DFT results

crystal; case; functional; remark; result
HfO2 (amorphous, 6.7 surface OH per nm²); "C atom (bonded to 3 H and Al; 0.3 Å below the adsorbate-free surface's top heavy atom) of intact adsorbed AlMe2(OiPr), coverage 0.84 per nm²"; r2SCAN ΔSCF on r2SCAN+rVV10 geometries; "its lab check passed, but had no case like this; one small patch, and a learned potential made the glass"; core-level C 1s binding energy (from the vacuum level of the adsorbate-free surface, calibrated to one measured line) 287.27 eV
silanol-terminated SiO2 (α-cristobalite, (101) face) with 4.9 single ≡Si–OH sites per nm²; "C atom (in C2H5Al; bonded to 3 H and Al) of the adsorbed product of the step O-AlMe2* + H → O-AlMe(CH2)* + H2 (earlier: AlMe3 monomer binds at O-H and loses Me as CH4), coverage 0.61 per nm²"; PBEsol ΔSCF on r2SCAN+rVV10 geometries; "its lab check passed, but had no case like this; the product may have lower forms"; core-level C 1s binding energy (from the vacuum level of the adsorbate-free surface, calibrated to one measured line) 289.27 eV
clean Co(0001) surface; C atom (bonded to H, O and 2 C) of intact adsorbed iPrOH, coverage 1.19 per nm²; RPBE ΔSCF on r2SCAN+rVV10 geometries; -; core-level C 1s binding energy (from the Fermi level, calibrated to one measured line) 286.35 eV
clean Mo(110) surface; C atom (bonded to 3 H and C) of intact adsorbed Si(nPr)Cl3, coverage 0.89 per nm²; PBEsol ΔSCF on r2SCAN+rVV10 geometries; "its lab check passed, but had no case like this; at best metastable, as a reacted form is lower"; core-level C 1s binding energy (from the Fermi level, calibrated to one measured line) 284.76 eV
clean TiN(100); "C atom (bonded to 3 H and Si; one of 3 alike) of intact adsorbed SiMe3Cl, coverage 0.86 per nm²"; RPBE ΔSCF on r2SCAN+rVV10 geometries; "its lab check passed, but had no case like this; at best metastable, as a reacted form is lower; the hole is probably overscreened in this small cell"; core-level C 1s binding energy (from the Fermi level, calibrated to one measured line) 285.75 eV
gaseous tris(isopropylcyclopentadienyl)lanthanum (La(iPrCp)3); "C atom (bonded to H, 2 C and La; C-C 1.41 Å, C-La 2.85 Å; one of 6 alike), isolated molecule"; r2SCAN ΔSCF on r2SCAN+rVV10 geometries; its lab check passed, but lacked some of these elements; "core-level C 1s binding energy (from the vacuum level, calibrated to one measured line) 289.18 eV; core-level C 1s binding-energy shift (relative to C bonded to 4 H in gaseous CH4) -1.66 eV; initial-state part of the C 1s shift (relative to C bonded to 4 H in gaseous CH4) 0.23 eV; final-state (screening) part of the C 1s shift (relative to C bonded to 4 H in gaseous CH4) -1.89 eV"
gaseous isopropoxodimethylindium (InMe2(OiPr)); "C atom (bonded to 3 H and C; one of 2 alike), isolated molecule"; PBEsol ΔSCF on r2SCAN+rVV10 geometries; its lab check passed, but lacked some of these elements; "core-level C 1s binding energy (from the vacuum level, calibrated to one measured line) 289.93 eV; core-level C 1s binding-energy shift (relative to C bonded to 4 H in gaseous CH4) -0.91 eV"
amorphous Al2O3 with 7.2 F per nm²; C atom (bonded to 3 H and In, and to Al of the surface) of intact adsorbed InMe3, coverage 0.90 per nm²; PBEsol ΔSCF on r2SCAN+rVV10 geometries; "its lab check passed, but had no case like this; one small patch, and a learned potential made the glass; the surface is metastable, as it has a lower form; at best metastable, as a reacted form is lower; a bond of the surface opens"; core-level C 1s binding energy (from the vacuum level of the adsorbate-free surface, calibrated to one measured line) 290.46 eV